Computed values

crystal, space group, case, method, remark, result
MnP-type NiSi(010) with one Ru adatom per surface cell, -, slab cell with in-plane area A = 114 Å^2, r2SCAN, not checked against measurements, fraction of reflected electrons that keep their in-plane wavevector 0.58; fraction of electrons reflected into another band 0.45
WBr5* + BH2* → WBr4* + BH2Br* on W(110), -, -, optB88-vdW//rev-vdW-DF2, this method puts whole depositions too far uphill, reaction energy (each species adsorbed separately) -0.19 eV
isolated N⁰–La⁰ atom pair, -, "b = 0 trajectory on the lowest electronic state found, as a function of relative translational energy", scalar-relativistic MP2, not checked against measurements, distance of closest approach (at 1000 eV) 0.4592 Å; distance of closest approach (at 3000 eV) 0.2969 Å
gaseous GaH2(SMe), -, name: dihydrido(methanethiolato)gallium, PBE0-D3(BJ)//ωB97X-D3(BJ), not checked against measurements, vertical ionization energy 9.20 eV; adiabatic ionization energy 8.77 eV; adiabatic electron affinity 0.42 eV; anion vertical detachment energy 1.24 eV
"Br-covered Au(100) at a coverage of 17.8 Br atoms/nm², starting from the clean surface", -, "reaction HBr(g) → Br(surface) + 1/2 H2(g), A = 1.34 nm² per surface cell", rev-vdW-DF2//r²SCAN+rVV10, "r2SCAN+rVV10 missed its lab check; a rebuilt layer, which a real surface needn't reach", mean reaction energy (from zero up to this coverage) -0.16 eV
monoclinic gallium oxide, -, "substitutional C impurity at the O site, oxygen site having 3 gallium neighbours, mean distance 1.87 Å, excess of spin-up over spin-down worth 0 μB at charge 0 and 1 μB at charge -1", DD-r²SCAN, such values missed their lab check, "relaxation energy (charge 0, from the geometry of charge -1) 1.62 eV"
reaction WF3(g) + e⁻ → WF2⁻(g) + F(g), -, -, PBE0-D3(BJ)//ωB97X-D3(BJ), not checked against measurements; a ground state's spin is unsure, thermochemical threshold energy at 0 K 4.36 eV
"freestanding Hf0.5Zr0.5O2 membrane with (001) faces and 6 cation layers, derived from the tetragonal P42/nmc polymorph", -, "hkl for a 3.6 × 3.6 × 5.2 Å cell, Hf/Zr planes alternating, 2 × (O → NH) per face per 26 Å²", PBEsol on r²SCAN+rVV10 geometries, not checked against measurements; it may have no barrier to the lower form; sensitive to the arrangement of H; only metastable, magnitude of the difference between its faces' vacuum levels 0.00 eV
"antipolar orthorhombic (Pbca) ZrO2 with Ce on 12.5% of the cation sites, with the dopants filling adjacent cation planes in turn, normal to the polar phase's c axis", -, "stress-free, Zr28Ce4O64 cell", r2SCAN, not checked against measurements, energy relative to the polar Pca21 phase -5.9 meV per formula unit
the Al vacancy on Al-terminated CsCl-type RhAl(210), -, "ideal cut, lowest-energy termination", r²SCAN + transition-state theory with r²SCAN vibrations, this method missed its lab check on pure metals' adatoms, "log10 of the defect's own diffusion coefficient in cm²/s at 300 °C (along [001]) -13.3; log10 of the surface mass-transport diffusivity δD in cm³/s at 100 °C (along [001], stoichiometric crystal) -33.0; log10 of the surface mass-transport diffusivity δD in cm³/s at 300 °C (along [001], stoichiometric crystal) -24.7; log10 of the surface mass-transport diffusivity δD in cm³/s at 400 °C (along [001], stoichiometric crystal) -22.4"
"germanium-doped Hf0.25Zr0.75O2 in the polar Pca2_1 phase, Ge on 6.25% of cation sites", -, "0 GPa, Zr23Hf7Ge2O64 quasirandom supercell, single configuration, single domain, 1-axis on the long axis, 3-axis on the polarization vector as defined from cubic fluorite", r²SCAN+rVV10, not checked against measurements, elastic constant C11 313 GPa; elastic constant C22 380 GPa; elastic constant C33 385 GPa; elastic constant C23 132 GPa; elastic constant C13 96 GPa; elastic constant C12 121 GPa
F-43m SiGe containing 8.7×10²⁰ cm⁻³ of Sn_Si defects (3.7% of Si sites), -, "ordered alloy, periodic dopants in charge state q = 0, undoped lattice parameters from r2SCAN, w/o SOC", HSE06 on r²SCAN geometries, not checked against measurements, shift of the valence band edge on doping (aligned at the host's cores) 0.055 eV; spectral weight kept by the valence band edge 97 %; share of the valence band edge on Sn 4.9 %; shift of the conduction band edge on doping (aligned at the host's cores) 0.002 eV; spectral weight kept by the conduction band edge 99 %; share of the conduction band edge on Sn 2.1 %
InGaZnO4 with an amorphous structure, -, "O atom (bonded to 2 In and 1 Zn; 2.72 Å from the defect) at interstitial H (charge -1; as H on metal; nearest metals Zn at 1.7 Å, Ga at 1.9 Å, In at 3.0 Å, In at 3.3 Å and Zn at 3.4 Å)", HSE06 on r²SCAN geometries, such values missed their lab check; a learned potential made the glass; usually not the lowest form at this charge, quadrupole coupling C_Q of ¹⁷O 4.72 MHz
"freestanding Hf0.5Zr0.5O2 membrane with (100) faces and 6 cation layers, derived from the polar oIII polymorph (Pca2_1)", -, "polar axis c, Hf and Zr in alternate planes, 1×2 cell, bare, doped with 1 Ti for Hf per 51 Å² cell, dopants in the second cation layer at the face with the lower vacuum level before doping", r²SCAN on r²SCAN+rVV10 geometries, the same calculation in r2SCAN+rVV10 missed its lab check; the doped film is only metastable with the dopants in the middle, segregation energy from the film's middle (negative if favorable) -0.011 eV per Ti
β-silicon nitride, #176, "substitutional Y impurity at the Si site, total magnetic moment 2 μB for q = +1 and 1 μB for q = 0", DD-r²SCAN, "it has rearranged away from the named sites; such barriers missed their lab check, and real ones can be far lower", Marcus capture barrier (hole capture at charge 0) 0.00 eV
amorphous SiO2 with 4.1 OH per nm², -, "band of the symmetric C-H stretch of CH3 bonded to N (2 modes per cell) at the reacting site after the step O-H* + SiMe3(NMe2) → O-SiMe2(NMe2)* + CH4, 1.5 nm² cell", PBEsol, "not checked against measurements; one small patch, and a learned potential made the glass; the product may have lower forms", "infrared intensity (per cell, field normal to the surface) 10 km/mol"
antipolar o-ZrO2 (Pbca) with 3.12% Ca cation substitution compensated by 1.56% vacancies on the O sublattice, -, "Zr31CaO63 SQS supercell, one configuration, matched to the polar phase's (111) plane at +1% biaxial strain, own lowest-energy orientation", PBEsol, not checked against measurements, calculated band gap (counting any defect levels) 3.61 eV
c-silicon, -, "Ga–F complex (Ga_Si–F_i), q = 0", r2SCAN, such values missed their lab check; one k-point can split like atoms by about 0.3 eV; the frozen core may make Si's shifts 10 to 20% too large, "initial-state Si 2p binding-energy shift from the perfect crystal (one atom 2.5 Å from the defect's centre) -0.40 eV; initial-state Si 2p binding-energy shift from the perfect crystal (one atom 2.6 Å from the defect's centre, the lower in value of 2 sorts there) -0.39 eV; initial-state Si 2p binding-energy shift from the perfect crystal (one atom 2.6 Å from the defect's centre, the higher in value of 2 sorts there) 0.88 eV; initial-state Si 2p binding-energy shift from the perfect crystal (one atom 2.7 Å from the defect's centre) -0.37 eV; initial-state Si 2p binding-energy shift from the perfect crystal (one atom 3.7 Å from the defect's centre) 0.01 eV; initial-state Si 2p binding-energy shift from the perfect crystal (mean over 2 atoms 3.8 Å from the defect's centre, the lower in value of 2 sorts there) -0.04 eV"
clean anatase TiO2(101) surface, -, "ordered monolayer of the thiol C6H6S (R-SH → RS* + H*, R = phenyl, H* on a surface anion), packing density 2.58 molecules/nm², 1 per supercell", rev-vdW-DF2, "protons moved, so the layer isn't quite the equation's product", mean number of bonds to the surface 1 per molecule; bond length from the molecule's S to the surface's Ti 2.79 Å
amorphous Al2O3 with 7.2 OH/nm², -, "reaction O-[C4H12NSi]* + HfCl4 → O-HfCl3* + [C4H12NSi]Cl at a full inhibitor layer of bis(dimethylamino)dimethylsilane (bound by SiMe2(NMe2)2 + H* → SiC4H12N* + C2H7N; 1.8 per nm²), at a gas pressure of 10 Pa, in a 1.11 nm² simulation cell", transition-state theory on rev-vdW-DF2//r²SCAN+rVV10, not checked against measurements; an unconfirmed saddle; one patch of a glass that a learned potential made; the separated products may be too high; the slab has a lower form; with estimated vibrations, "log10 of the net rate per site in s⁻¹, ignoring competing reactions (150 °C) -13.4; log10 of the net rate per site in s⁻¹, ignoring competing reactions (250 °C) -11.2; log10 of the net rate per site in s⁻¹, ignoring competing reactions (350 °C) -9.7"
amorphous phase of In-Ga-Zn-O with 2:1:3 cation stoichiometry, -, "O atom (neighbours Zn at 1.94 Å (which has 4 O), In at 2.04 Å (5 O), In at 2.05 Å (5 O); 3.08 Å from the defect) at an O vacancy (charge 0; the missing O was bonded to 2 In and 1 Zn; nearest metals Zn at 1.7 Å, In at 1.9 Å, In at 2.1 Å, In at 3.3 Å and Zn at 3.5 Å)", r2SCAN, such values missed their lab check; a learned potential made the glass; it may ionize in a larger cell, quadrupole coupling C_Q of ¹⁷O 5.34 MHz; field-gradient asymmetry η 0.42
Cu on Zr's site in amorphous Ni50Zr50, -, mean over sites, RPBE on r²SCAN geometries, the same calculation in r2SCAN missed its lab check; a learned potential made the glass; only 1 site gave a value; sites were chosen for an easy hop of the host's atom, activation energy of the vacancy hop relative to Zr's own (barrier difference less binding) 0.42 eV
a Ga vacancy near the interface of Al2O3 on GaN(0001), -, "6.1 Å into the GaN from interface 1, the Ga face, (0001), of GaN against Al2O3, at a site bonded to 4 N, Fermi level at the VBM of GaN, against α-Ga", r2SCAN, one site in one model; a broken-symmetry spin state; not checked against measurements, formation energy (charge +1) 7.44 eV
reaction NH2OH + Ga(OH)2(NHGa(OH)2(H2O))(H2O) → Ga(OH)2(ONH2)(H2O) + Ga(OH)2(NH2)(H2O) in water, -, "in pure water, 1 M undissociated molecules, continuum solvation only", DLPNO-CCSD(T)/CBS//B3LYP-D4 plus ωB97M-V/SMD solvation, checked against only a few measurements, Gibbs energy of reaction at 25 °C -36.1 kJ/mol
borosilicate glass with 4 B per 15 Si and one extra Mo atom, -, "lowest-energy site per supercell, averaged over supercells", r2SCAN, not checked against measurements; the glass is a bond-switching model; inside a band, transition level above valence band (+3/+2) -0.20 eV
Ru in place of one Pt atom 4.0 Å below the Si-terminated PtSi(011) surface, -, axes b < a < c, BEEF-vdW on rescaled rev-vdW-DF2 geometries, the same calculation in rev-vdW-DF2 missed its lab check on pure metals, "substitution energy (Ru taken from solid Ru, Pt returned to solid Pt) -0.25 eV"
reaction 2 Ni(tmeda)Cl2(g) + 7 Al(CH3)3(g) → Ni2Al3(s) + 4 Al(CH3)2Cl(g) + 2 tmeda(g) + 13 CH3(g), -, tmeda: tetramethylethylenediamine, RPBE//rev-vdW-DF2, "this method missed its lab check, putting depositions too far uphill", electronic reaction energy 14.76 eV; reaction free energy with each gas at 1 bar (200 °C) 6.70 eV; reaction free energy with each gas at 1 bar (300 °C) 5.28 eV; reaction free energy with each gas at 1 bar (400 °C) 3.88 eV
titanium disilicide (TiSi2), #70, "freestanding 0.21 nm thick membrane with (001) surface orientation, made, 1 layer of atoms, axes a, b, c in order of increasing length", r2SCAN, "magnetic here, unlike the bulk, perhaps spuriously", largest atomic magnetic moment 1.42 μB; lowest atomic magnetic moment (negative if opposed to the largest) 0.01 μB; net sum of the atomic magnetic moments (per 3-atom cell) 1.44 μB
periclase (magnesium oxide), -, "Mg vacancy, charge 0, spin 1, about D4h symmetry, nucleus: Mg with 6 O at 2.04 to 2.14 Å, 2.14 Å from the atom with the most spin, mean of 8 alike", r²SCAN on HSE06 geometries, "HSE06, which gave the structure, may spread the hole too far", quadrupole coupling eQVzz/h of ²⁵Mg 2.26 MHz; net spin on the atom (in its Voronoi cell) -0.005 electrons
gaseous BO2⁻, -, "singlet, anion of: boron dioxide", ωB97X-D3(BJ), -, B-O distance (center to ligand) 1.264 Å; O-B-O angle 180 degrees
c-[C(CH(CH2)2)CCHC(CH3)(O)CCH] adsorbed on Ru(10-15), -, -, rev-vdW-DF2, this method missed its lab check, "formation energy (against CH4(g), H2O(g) and H2(g)) 8.41 eV"
amorphous phase of In-Ga-Zn-O with 3:1:2 cation stoichiometry, -, "Zn atom (bonded to 4 O; 2.29 Å from the defect) at an O vacancy holding one H (charge -1; as H on metal; the missing O was bonded to 3 In and 1 Zn; nearest metals In at 1.7 Å, In at 2.1 Å, In at 2.5 Å, In at 2.7 Å and Zn at 3.7 Å)", r2SCAN, "such values missed their lab check; a learned potential made the glass; it may ionize in a larger cell; metals trap two of the electrons, and in HSE06 such forms are almost never as stable as charge +1", quadrupole coupling C_Q of ⁶⁷Zn -22.3 MHz; field-gradient asymmetry η 0.54